Calculated properties

[HSEsol] Mg2C3 [No. 58]: computed band gap = 2.37 eV
[DFT (LDA)] zinc blende CdS [No. 216], +1.5% shear strain between [110] and [001]: conduction-band effective mass = 0.10 m0 [measured: unstrained CdS (P63mc): electron mass = 0.2 m_e (at Γ)]